Computed values

Calculations on anti-Ruddlesden–Popper Ca4As2O in I4/mmm with r2SCAN+rVV10 yield a density of 3.47 g/cc, a formation energy with respect to competing phases of -54 meV atom⁻¹ and an E_coh of 4.53 eV atom⁻¹.
With r2SCAN+rVV10, we obtain for InGa2N3 in Cm a density of 6.50 g/cc, a formation energy with respect to competing phases of 64 meV atom⁻¹ and an E_coh of 4.31 eV atom⁻¹.
With DFT-r2SCAN, we obtain for LaAlGe in I4_1md a density of 5.60 g/cc, a formation energy with respect to competing phases of -65 meV atom⁻¹, an E_coh of 4.60 eV atom⁻¹ and a N(EF) of 0.12 per eV per atom.
With DFT-r2SCAN, we obtain for Rh2ZrSi in Cmcm a density of 8.80 g/cc, a formation energy with respect to competing phases of 22 meV atom⁻¹, an E_coh of 6.34 eV atom⁻¹ and a N(EF) of 0.52 per eV per atom.
With DFT-r2SCAN, we obtain for wurtzite ZnO in P63mc a density of 5.72 g/cc, a formation energy with respect to competing phases of -971 meV atom⁻¹ and an E_coh of 3.79 eV atom⁻¹. As measured, it has a density of 5.6 g/cm³ (pigment) and a cohesive energy of 173.8 kcal/mol (atomization energy per formula unit).
Calculations on Cd3Te2S in Cc with DFT-r2SCAN yield a density of 5.47 g/cc, a formation energy with respect to competing phases of 20 meV atom⁻¹ and an E_coh of 2.41 eV atom⁻¹.
With DFT-r2SCAN, we obtain for Sc2Ti4O9 in P-3c1 a density of 4.34 g/cc, a formation energy with respect to competing phases of 54 meV atom⁻¹, an E_coh of 6.83 eV atom⁻¹ and a N(EF) of 0.26 per eV per atom.
Calculations on Ca3AlSi3 in Imm2 with DFT-r2SCAN yield a density of 2.36 g/cc, a formation energy with respect to competing phases of 23 meV atom⁻¹, an E_coh of 3.93 eV atom⁻¹ and a N(EF) of 0.42 per eV per atom.
With DFT-r2SCAN, we obtain for ZrB in R-3m a density of 6.09 g/cc, a formation energy with respect to competing phases of 35 meV atom⁻¹, an E_coh of 6.70 eV atom⁻¹ and a N(EF) of 0.30 per eV per atom. When ZrB (NaCl type, Fm-3m) is measured, the density is 6.7 g/cm³ (X-ray).
Calculations on Ba2S3 in I4_1md with DFT-r2SCAN yield a density of 4.22 g/cc, a formation energy with respect to competing phases of 49 meV atom⁻¹ and an E_coh of 4.51 eV atom⁻¹. Experiment gives it a density of 4.13 g/cm³ (single crystal, X-ray density, X-ray diffraction).
With DFT-r2SCAN, we obtain for MgNi4Ga3 in R-3m a density of 7.93 g/cc, a formation energy with respect to competing phases of 24 meV atom⁻¹, an E_coh of 3.96 eV atom⁻¹ and a N(EF) of 0.41 per eV per atom.
With DFT-r2SCAN, we obtain for body-centered cubic Na a density of 1.01 g/cc, a formation energy with respect to competing phases of -1 meV atom⁻¹, an E_coh of 1.08 eV atom⁻¹ and a N(EF) of 0.45 per eV per atom. As measured, it has a density of 0.97 g/cm³ (bcc) and a cohesive energy of 1.1 eV per atom (bcc).
With DFT-r2SCAN, we obtain for CeSb in Fm-3m a density of 6.37 g/cc, a formation energy with respect to competing phases of -232 meV atom⁻¹, an E_coh of 4.67 eV atom⁻¹ and a N(EF) of 0.31 per eV per atom.
Calculations on ZnBe3Te4 in P-43m with DFT-r2SCAN yield a density of 5.19 g/cc, a formation energy with respect to competing phases of 17 meV atom⁻¹ and an E_coh of 3.22 eV atom⁻¹.
With DFT-PBEsol, we obtain for NbSn2 in Fddd a density of 8.34 g/cc, a formation energy with respect to competing phases of -46 meV atom⁻¹ and a N(EF) of 0.55 per eV per atom. In experiments on it, the density is 8.08 g/cm³.
With DFT-r2SCAN, we obtain for Th2Si in I4/mcm a density of 9.99 g/cc, a formation energy with respect to competing phases of 15 meV atom⁻¹, an E_coh of 6.07 eV atom⁻¹ and a N(EF) of 0.58 per eV per atom.
With DFT-r2SCAN, we obtain for rock-salt NbC in Fm-3m a density of 7.74 g/cc, a formation energy with respect to competing phases of 8 meV atom⁻¹, an E_coh of 7.65 eV atom⁻¹ and a N(EF) of 0.35 per eV per atom. Measurements on it find a density of 7.78 g/cm³ (theoretical density) and a cohesive energy of 8.17 eV per atom (cubic, atomization energy from thermochemical data at 298 K).
With DFT-r2SCAN, we obtain for Ag2SiO3 in P2_12_12_1 a density of 6.01 g/cc, a formation energy with respect to competing phases of 13 meV atom⁻¹ and an E_coh of 4.73 eV atom⁻¹. In experiments on it, the density is 6070 kg/m³ (orthorhombic).
Calculations on Sc3ReO in C2/m with DFT-r2SCAN yield a density of 6.91 g/cc, a formation energy with respect to competing phases of 21 meV atom⁻¹, an E_coh of 5.87 eV atom⁻¹ and a N(EF) of 0.54 per eV per atom.
With DFT-r2SCAN, we obtain for Mg2VN3 in Cmc2_1 a density of 3.27 g/cc, a formation energy with respect to competing phases of -116 meV atom⁻¹ and an E_coh of 4.90 eV atom⁻¹.
Calculations on MgB2O4 in Pbcn with DFT-r2SCAN yield a density of 2.69 g/cc, a formation energy with respect to competing phases of 69 meV atom⁻¹ and an E_coh of 6.33 eV atom⁻¹.
Calculations on rhombohedral Sb in R-3m with r2SCAN+rVV10 yield a density of 6.59 g/cc, an E_coh of 2.80 eV atom⁻¹ and a N(EF) of 0.074 per eV per atom. Experiment gives it a density of 6.7 g/cm³ (rhombohedral, 293 K) and a cohesive energy of 2.75 eV per atom (rhombohedral).
With DFT-r2SCAN, we obtain for MnFeAl4 in P4/mmm a density of 4.54 g/cc, a formation energy with respect to competing phases of 35 meV atom⁻¹, an E_coh of 3.93 eV atom⁻¹ and a N(EF) of 0.21 per eV per atom.
With DFT-r2SCAN, we obtain for ScAlCO in P6_3mc a density of 3.58 g/cc, a formation energy with respect to competing phases of -36 meV atom⁻¹ and an E_coh of 6.45 eV atom⁻¹.
Calculations on Rh2HfSi in Cmcm with DFT-r2SCAN yield a density of 11.33 g/cc, a formation energy with respect to competing phases of 20 meV atom⁻¹, an E_coh of 6.51 eV atom⁻¹ and a N(EF) of 0.53 per eV per atom.
With DFT-r2SCAN, we obtain for TaNbO2N2 in C2/m a density of 6.84 g/cc, a formation energy with respect to competing phases of 42 meV atom⁻¹ and an E_coh of 6.96 eV atom⁻¹.
Calculations on ZnAlSbTe in R3m with DFT-r2SCAN yield a density of 4.88 g/cc, a formation energy with respect to competing phases of 9 meV atom⁻¹ and an E_coh of 2.88 eV atom⁻¹.
With DFT-r2SCAN, we obtain for La3Ni4P4 in Immm a density of 6.76 g/cc, a formation energy with respect to competing phases of 35 meV atom⁻¹, an E_coh of 5.17 eV atom⁻¹ and a N(EF) of 0.44 per eV per atom.
With DFT-r2SCAN, we obtain for LiTiAl6 in Fm-3m a density of 2.88 g/cc, a formation energy with respect to competing phases of 34 meV atom⁻¹, an E_coh of 3.72 eV atom⁻¹ and a N(EF) of 0.28 per eV per atom.
With DFT-r2SCAN, we obtain for double perovskite Ca2AlTaO6 a density of 5.76 g/cc, a formation energy with respect to competing phases of -31 meV atom⁻¹ and an E_coh of 6.64 eV atom⁻¹.
With DFT-r2SCAN, we obtain for MgCuGa in Amm2 a density of 5.63 g/cc, a formation energy with respect to competing phases of 47 meV atom⁻¹, an E_coh of 2.99 eV atom⁻¹ and a N(EF) of 0.26 per eV per atom.
With r2SCAN+rVV10, we obtain for Ga4SbAs3 in P-43m a density of 5.42 g/cc, a formation energy with respect to competing phases of 29 meV atom⁻¹ and an E_coh of 3.37 eV atom⁻¹.